DFT results

Task: estimate the DD-r2SCANH with spin-orbit coupling result for CuK2Se4V [Fddd, No. 70].
Answer: theoretical band gap E_g 2.4 eV